First-principles data

Compound & Space group & Method & Calculated bandgap energy [eV] & observed \\
\hline
orthorhombic RbH$_2$SeI & Pmma & r²SCAN+rVV10 & 4.00 & - \\
tetragonal AlPO$_4$ & I4$_1$/amd & DD-r²SCANH & 9.59 & AlPO4 (phase not stated): optical gap 8.1 eV \\